Calculated properties

Calculations on a native Al interstitial (Alᵢ) in alpha-alumina (μ_tot(q = 0) = 1 μB, μ_tot(q = -1) = 0 μB, q = 0 in a metastable atomic configuration) with HISS (remark: such values missed their lab check) yield a vertical photoionization energy (electron release from charge -1) of 3.08 eV and a vertical emission energy if radiative (hole capture at charge -1) of 6.37 eV. With r²SCAN ΔSCF on HSE06 geometries, we obtain for an added Cl atom (bonded to 1 Ga at 2.41 Å and 1 Zn at 2.46 Å with an angle of 142°; 0.6 Å into the amorphous InGaZnO4 from the interface) at an O vacancy with added 2 Cl (charge 0; 0.9 Å into the amorphous InGaZnO4 from the interface) in a stack of amorphous InGaZnO₄ capped with amorphous Al₂O₃ (remark: atoms' shifts narrowly missed their lab check; one small model of the interface; includes a wider rearrangement of the stack) a core-level Cl 2p3/2 binding energy (from the valence band maximum of amorphous InGaZnO4, calibrated to one measured line) of 196.87 eV. Calculations on Pd on Ga's site in wurtzite GaN (space group P63mc) (neutral, 3 unpaired electrons, averaged over directions) with HSE06 (partly with r²SCAN force constants) + T-matrix and Boltzmann transport (remark: the same calculation in r2SCAN missed its lab check; leaves out scattering by the defect's spin or reorientation) yield a lattice thermal conductivity at 300 K (1e17 defects/cm³) of 238 W/(m K), a lattice thermal conductivity at 300 K (1e18 defects/cm³) of 235 W/(m K), a lattice thermal conductivity at 300 K (1e19 defects/cm³) of 209 W/(m K), a lattice thermal conductivity at 300 K (1e20 defects/cm³) of 130 W/(m K) and a lattice thermal conductivity at 300 K (1e21 defects/cm³) of 54.8 W/(m K). With optB88-vdW on rev-vdW-DF2 geometries, we obtain for an ordered monolayer of the sulfonic acid C10H5F17O3S (R-SO3H → RSO3* + ½ H2, R = 1H,1H,2H,2H-perfluorodecyl) on pristine Mo(110) (remark: not checked against measurements; a small difference, which magnifies errors) a reaction energy per added molecule (on going from 2.38 to 2.86 per nm², negative if favourable) of -4.0 eV and a reaction energy per added molecule (on going from 2.86 to 3.58 per nm², negative if favourable) of -4.0 eV. Calculations on a substitutional Ir impurity at the Al site (Ir(Al)) in wurtzite aluminum nitride (net magnetization 2 μB (q = 0), 3 μB (q = -1)) with DD-r²SCAN + one-dimensional multiphonon theory with HSE06 coupling (remark: depends on where the coupling is taken; such values missed their lab check badly, and real capture can be far faster) yield a direct multiphonon capture cross-section at 300 K (electron capture at charge 0) of 4.2e-23 cm². Calculations on an ordered monolayer of the amine C6H7N (R-NH2 → RNH2*, R = phenyl) on uncoated θ-TaN(0001) whose outermost layer is Ta (coverage 4.48 molecules nm⁻², 2 per surface cell) with rev-vdW-DF2 (remark: not checked against measurements; the uncoated surface has a lower, rebuilt form; a ring has leant over, and binds through its carbons) yield a reaction energy per molecule (from the uncoated surface and the gas, negative if favourable) of -2.25 eV and a reaction energy per area (from the uncoated surface and the gas, negative if favourable) of -10.1 eV/nm². Calculations on the reaction Ru(tmm)(CO)* → Ru(tmm)* + CO* on Al/Ru-terminated RuAl(110) (tmm: trimethylenemethane) with RPBE//rev-vdW-DF2 yield an activation barrier from the adsorbed reactant of 0.27 eV. Calculations on an In atom (bonded to 5 O; 3.32 Å from the defect) at interstitial H (charge -1; as H on metal; nearest metals Ga at 1.9 Å, In at 1.9 Å, Ga at 3.0 Å, Ga at 3.2 Å and Ga at 3.3 Å) in a-In–Ga–Zn–O with cation ratio In:Ga:Zn = 2:3:1 with r²SCAN (remark: such values missed their lab check, which had only other elements; a learned potential made the glass; usually not the lowest form at this charge) yield a quadrupole coupling C_Q of ¹¹⁵In of 308 MHz and a field-gradient asymmetry η of 0.88. With HSE06 + a hydrogenic model with r²SCAN's band mass, we obtain for a substitutional Hf impurity at the Bi site (Hf(Bi)) in rhombohedral bismuth telluride (space group R3̄m, #166) (remark: spin-orbit coupling matters here, and is left out; less sure for a partly filled d or f shell; this method missed its lab check) a transition level above valence band (+1/0) of 0.86 eV and a transition level below conduction band (+1/0) of 0.00 eV. With harmonic transition-state theory on RPBE//rev-vdW-DF2, we obtain for the cyclo[CH(SiI₃)CHCHCHCH](a) → Cp(a) + SiI₃(a) step on a Mo₅Si₃(110) slab with Si termination (remark: the barrier may be far too high, as the path may not begin at the reactant's lowest pose; DFT didn't follow the whole path) a log10 of the forward rate constant in s⁻¹ (200 °C) of 6.3, a log10 of the forward rate constant in s⁻¹ (300 °C) of 7.8, a log10 of the forward rate constant in s⁻¹ (400 °C) of 8.8, a log10 of the backward rate constant in s⁻¹ (300 °C, per site at unit coverages) of 7.5 and a log10 of the reaction probability per collision from the gas (300 °C) of -10.9. Calculations on Al on Y's site next to interstitial O in cubic Y2O3 (space group Ia-3) (charge -2, C1 symmetry) with RPBE at r²SCAN's lattice yield a mean distance from Al to 3 O neighbours (for the defect's Al) of 1.792 Å and a bond length O-Al (the shortest at the defect) of 1.766 Å. With PBEsol on r²SCAN geometries, we obtain for vacancy-assisted Be migration in HfN (hafnium nitride) (space group Fm3̄m, #225) (at a Hf lattice site with a paired Hf vacancy, rich limits bounded by the pure elements or by spontaneously forming vacancies, no competing compounds included) (remark: the same calculation in r2SCAN missed its lab check; diffusion in real samples may be far faster) an activation energy of diffusion with equilibrium vacancies (Hf-rich) of 5.16 eV and an activation energy of diffusion with equilibrium vacancies (N-rich) of 3.26 eV. With r²SCAN ΔSCF, we obtain for an O atom (of a hydroxyl; neighbours Zn at 1.98 Å (which has 4 O), Zn at 1.98 Å (4 O), Zn at 2.15 Å (5 O); H at 0.972 Å; 0.97 Å from the defect) at interstitial H (charge -1; as a hydroxyl; nearest metals Zn at 2.4 Å, Zn at 2.5 Å, Zn at 2.5 Å, Zn at 2.8 Å and Zn at 3.1 Å) in amorphous Ga-Zn-O with Ga:Zn = 1:5 (remark: a learned potential made the glass; it may ionize in a larger cell; metals trap two of the electrons, and in HSE06 such forms are almost never as stable as charge +1; without the cell's charged background, about 0.2 eV higher per unit of positive charge) a core-level O 1s binding-energy shift (relative to its element's mean in the defect-free film) of 1.13 eV. With r²SCAN on r²SCAN+rVV10 geometries, we obtain for a surface Ru atom (bonded to O and 9 Ru, and to O of the adsorbate; 1.1 Å below the adsorbate-free surface's top heavy atom) beside the adsorbed product of the step MeOH → OMe* + H* (MeOH dissociates at a bond to H) on (0001) face of ruthenium with 25% of its hcp hollows filled by oxygen in a 2×2 superstructure (adsorption density 0.99 nm⁻²) (remark: the product may have lower forms) a Bader charge of Ru (ground state) of 0.37 e and a Bader charge of Ru (with the core hole, counting its charge) of 0.05 e. With r²SCAN on HSE06 geometries, we obtain for Ag on Zn's site next to Na on Zn's site in wurtzite ZnO (space group P63mc) (charge 0, spin 1, about Cs symmetry, nucleus: O with 2 Zn at 1.95 Å, 1 Ag at 2.06 Å and 1 Na at 2.24 Å, 2.06 Å from the atom with the most spin) a quadrupole coupling eQVzz/h of ¹⁷O of -6.37 MHz and a net spin on the atom (in its Voronoi cell) of 0.359 electrons. With r²SCAN+rVV10, we obtain for the band of the O-H stretch of weakly hydrogen-bonded OH bonded to Si (the higher in wavenumber of 2 such; one mode per cell) at the reacting site after the step O-SiMe3* + MoO2Cl2 → O-MoO2Cl* + SiMe3Cl (earlier: SiMe3(NMe2) binds at O-H and loses NMe2 as HNMe2) on α-cristobalite SiO2(101) with 4.9 single silanols per nm² (1.6 nm² cell) (remark: such values missed their lab check in r2SCAN+rVV10; the product may have lower forms) a harmonic wavenumber of 3776 cm-1 and a harmonic wavenumber with D in place of H of 2751 cm-1.